Simulation summary

defect chalcopyrite zinc gallium telluride (No. 82), temperature: 700, grain: 20
functional: hybrid DFT (HSE06)
phonon thermal conductivity in the direction of highest conductivity at 700 K from HSE06 Boltzmann transport calculations: 2.36 W m⁻¹ K⁻¹
orientation-averaged phonon thermal conductivity at 700 K excluding phonon-isotope scattering (BTE with the HSE06 hybrid functional): 2.10 W m⁻¹ K⁻¹
HSE06-BTE ratio of four-phonon to total scattering for heat-conducting modes at T = 700 K: 17.4 %
cutoff MFP giving half of the total lattice thermal conductivity at 700 K by the BTE with the HSE06 hybrid functional: 37.7 nm
κ_lat (a axis, 700 K, HSE06 BTE): 1.95 W m⁻¹ K⁻¹
phononic thermal conductivity κ_ph parallel to the crystallographic b axis at 700 K from the BTE at the HSE06 level: 1.95 W m⁻¹ K⁻¹